At the GGA-PBE level, the (111) surface of face-centered cubic Cd (22.7 Å film) (remark: doubtful: it includes the strain energy of another functional's geometry) shows a surface energy of 0.26 J/m2. As measured, Cd (phase not stated) has a mean surface energy of 0.67 J/m² (573 K).
According to LDA, a tellurium substitutional on arsenic (Te(As)) (next to 4 Ga) in Ga2AlNAs2 in Imm2 (1 in 10) (remark: doubtful: it includes the strain energy of another functional's geometry) has a substitution energy of 0.80 eV.
At the PBE+D3(BJ) level, a sheet of Bi2Te2Se in R-3m (3 layers) shows a mean distance to the nearest neighbour of 3.051 Å, a height between the outermost atoms of 27.04 Å and a mean spacing of the layers of 9.908 Å.
At the GGA-PBEsol level, the (001) surface of MgFe2O3 in I4/mmm (6.4 Å film) shows a calculated band gap of 0.00 eV.
According to HSEsol, the (10-11) surface of corundum-type In2O3 (9.2 Å film) has a calculated smallest direct gap of 2.149 eV. Experiment gives bulk In2O3 (Ia-3) an optical gap of 3.7 eV.
At the r2SCAN+SOC level, the (010) surface of AuCuSb in Pmm2 (14.7 Å film) shows a work function of 4.86 eV.
At the PBE0@PBE level, the (10-10) surface of wurtzite AlN in P63mc (5.4 Å film) shows a calculated band gap of 4.53 eV. In experiments on bulk AlN (2H, P63mc), the band gap is 6.2 eV (300 K).
According to PBE+U, the (11-20) surface of PtCoO2 in R-3m (4.2 Å film) (remark: doubtful: it includes the strain energy of another functional's geometry) has a surface energy of 1.78 J/m2.
According to GGA-PBEsol, the (10-10) surface of α-NiS in P63/mmc (5.9 Å film) has a work function of 5.41 eV.
At the AM05 level, ordered In0.375Ga0.625P0.75As0.125Sb0.125 in Cm shows a formation energy of -0.25 eV/atom.
According to GGA-PBE, the (110) surface of InP (16.9 Å film) has a mean distance to the nearest neighbour of 2.563 Å, a distance between the film's outermost nuclei of 15.21 Å and a shortest distance between two atoms of 2.539 Å.
At the MACE-MPA-0 (machine-learned potential) level, HfTaZr2Nb4W4 in Pmm2 shows a formation energy of -0.02 eV/atom.